{"compound": "CaSi2C2", "space_group": "R-3m", "method": "HSE06 hybrid DFT", "net magnetic moment [μB/atom]": 0.00}
{"compound": "NbI3", "space_group": "Pmmn", "method": "r²SCAN+rVV10", "shear modulus [GPa]": 11, "Young's modulus [GPa]": 27}
{"compound": "Mg3VO4", "space_group": "Pm-3m", "method": "r²SCAN+U", "density [g/cm³]": 4.08, "energy above competing phases [meV/atom]": 18}
{"compound": "Bi2Ti2O7", "space_group": "P32", "method": "r²SCAN with spin-orbit coupling", "spin splitting at the valence edge in r2SCAN [meV]": 24, "spin splitting at the conduction edge in r2SCAN [meV]": 35, "valley splitting of the valence edge in r2SCAN [meV]": 24}
{"compound": "Fe3Rh2Ir3", "space_group": "P4/mmm", "system": "j: 1.0, double counting: fixed, bands: r2scan, kelvin: 600", "method": "r²SCAN+DMFT at 600 K with J = 1 eV and a fixed double counting, paramagnetic, with an assumed rate for phonons", "paramagnet's resistivity at 600 K by DMFT [μΩ cm]": 33, "paramagnet's Seebeck coefficient at 600 K by DMFT [μV/K]": 0.0}
{"compound": "Cu3Ge15O26", "space_group": "Cm", "method": "r2SCAN meta-GGA", "ratio of the second-greatest to the greatest of the three principal plasma energies": 0.90, "share of sunlight that a flat surface absorbs [%]": 76, "transmittance of daylight through a film 200 nm thick [%]": 2, "plasmonic quality −ε1/ε2 at 555 nm": 0.00, "reflectance at 555 nm [%]": 20, "contrast of the reflectance between polarisations at 555 nm [points]": 3}
{"compound": "ZrNb2C3", "space_group": "C2/m", "method": "isotropic Eliashberg theory in r²SCAN", "superconducting temperature by isotropic Eliashberg theory [K]": 8.4}
{"compound": "Cs6Al4O8(O2)", "space_group": "Imm2", "method": "r2SCAN meta-GGA", "net magnetic moment [μB/atom]": 0.00}
{"compound": "Na2Zn4W4SiO16F6", "space_group": "C2/m", "method": "r²SCANh", "net magnetic moment [μB/atom]": 0.00}
{"compound": "Zr2TiCl6", "space_group": "P63/m", "method": "r²SCAN+U+rVV10", "net magnetic moment [μB/atom]": 0.00}
{"compound": "ZnGeAs2", "space_group": "P-4m2", "method": "r²SCAN+rVV10", "calculated band gap [eV]": 0.00, "observed": "ZnGeAs2 (chalcopyrite, I-42d): band gap 1.15 eV (300 K)"}
{"compound": "La3Pd6Ga2", "space_group": "Im-3m", "method": "r2SCAN meta-GGA", "volume [Å³/atom]": 20.3}